DFT results

Formula  Space group  Theory  Volume [Å³/atom]
YAgAl  No. 189  OFR2  20.7